When the neutral Si vacancy (site 1 of 2) in ordered Sr0.75Ca0.25Si2 (space group R32, rhombohedral) (24-atom supercell, elemental reference states) is calculated with LDA (remark: doubtful: it includes the strain energy of another functional's geometry), the energy of formation is 1.36 eV.

When neutral Si on the Ta site in TaSiC2 (space group P63mc, hexagonal) (32-atom supercell, elemental reference states) is calculated with PBEsol (remark: doubtful: it includes the strain energy of another functional's geometry), the energy of formation is 0.11 eV.

When neutral interstitial Li in M'-type yttrium tantalate (24-atom supercell, elemental reference states) is calculated with RPBE (remark: doubtful: it includes the strain energy of another functional's geometry), the energy of formation is 1.55 eV.

We ran PET-OMat-S (machine-learned potential) on a neutral S vacancy (site 1 of 2) in Cd3S2Se (space group P3m1) (54-atom cell, from the pure elements) and found that its energy of formation is 2.71 eV.

We ran MACE-MPA-0 (machine-learned potential) on the neutral Ti vacancy in rock salt titanium carbide (32-atom simulation cell, Ti-rich chemical potentials) and found that its energy of formation is 7.61 eV.

When a neutral Th vacancy in ThSiS (space group I4/mmm) (30-atom cell, from the pure elements) is calculated with PET-MAD-S 1.6 (machine-learned potential), the energy of formation is 4.70 eV.

We ran PBEsol on the neutral Ge vacancy (site 3 of 7) in ordered Ge0.7Si0.3 (space group R3m, rhombohedral) (30-atom simulation cell, Ge-rich chemical potentials) (remark: doubtful) and found that its energy of formation is 2.33 eV.

When the neutral Cs vacancy (site 2 of 2) in ordered CsMgBr1.5I1.5 (space group P-6m2, hexagonal) (30-atom supercell, elemental reference states) is calculated with MACE-MPA-0 (machine-learned potential), the energy of formation is 3.13 eV.

When the neutral Si vacancy in Ge5Si (space group Cm, monoclinic) (30-atom simulation cell, Ge-rich chemical potentials) is calculated with PET-OMat-S (machine-learned potential), the energy of formation is 2.40 eV.

We ran MACE-MPA-0 (machine-learned potential) on a neutral O interstitial in monoclinic HfO2 (space group P21/c) (24-atom cell, O-rich) and found that its energy of formation is 1.82 eV.

We ran PBEsol on the neutral Ga vacancy in GaAl2 (space group C2/m, monoclinic) (36-atom simulation cell, Ga-rich chemical potentials) and found that its energy of formation is 0.50 eV.

We ran r2SCAN on the neutral Mg vacancy in sellaite (magnesium fluoride) (24-atom simulation cell, Mg-rich chemical potentials) (remark: doubtful: it includes the strain energy of another functional's geometry) and found that its energy of formation is 14.01 eV.

We ran r2SCAN on a neutral W interstitial in epsilon-Fe2N-type ditungsten carbide (27-atom simulation cell, C-rich chemical potentials) and found that its energy of formation is 6.85 eV.

We ran PBE on neutral interstitial O in Cs4TiGeCl12 (space group R-3m, rhombohedral) (36-atom supercell, elemental reference states) and found that its energy of formation is 0.35 eV.

We ran PBE+D4 on a neutral Al-on-Cd antisite in Al2Cd (space group I4/mmm) (27-atom cell, Cd-rich) (remark: doubtful: it includes the strain energy of another functional's geometry) and found that its energy of formation is -0.23 eV.

When a neutral Co interstitial in CoNi3Si8 (space group Pm-3m) (24-atom cell, from the pure elements) is calculated with r2SCAN (remark: doubtful: it includes the strain energy of another functional's geometry), the energy of formation is 0.44 eV.

We ran PET-OMat-S (machine-learned potential) on neutral Ti on the Ta site in TiTa2N3 (space group I4/mmm, tetragonal) (30-atom supercell, elemental reference states) and found that its energy of formation is -1.82 eV.

We ran PET-OMat-S (machine-learned potential) on neutral Ti on the Hf site (site 2 of 2) in ordered Hf0.5Zr0.25Ti0.25N (space group R3m, rhombohedral) (32-atom supercell, elemental reference states) and found that its energy of formation is 0.16 eV.

We ran PBEsol on the neutral C vacancy in TiHfCN (space group R-3m, rhombohedral) (32-atom supercell, elemental reference states) and found that its energy of formation is 1.30 eV.

When the neutral As vacancy in AgBiAsI (space group R3m, rhombohedral) (28-atom supercell, elemental reference states) is calculated with PET-OMAD-S+D3(BJ) (machine-learned potential), the energy of formation is 0.42 eV.

We ran PET-OMAD-S (machine-learned potential) on the neutral S vacancy (site 2 of 3) in ordered SnS1.5Te0.5 (space group P3m1, trigonal) (24-atom supercell, elemental reference states) (remark: doubtful: it includes the strain energy of another functional's geometry) and found that its energy of formation is 1.56 eV.

When the neutral Ba vacancy in BaSrZrNbO6 (space group F-43m, cubic) (40-atom supercell, elemental reference states) is calculated with PBEsol, the energy of formation is 2.59 eV.

We ran PBEsol on the neutral Hf vacancy in a sheet of ordered Hf0.5Zr0.5Se2 (24-atom supercell, elemental reference states) and found that its energy of formation is 6.66 eV.

We ran AM05 on the neutral B vacancy (next to 3 N and 1 P) in B2NP (space group R3m, rhombohedral) (28-atom supercell, elemental reference states) (remark: doubtful: it includes the strain energy of another functional's geometry) and found that its energy of formation is 0.61 eV.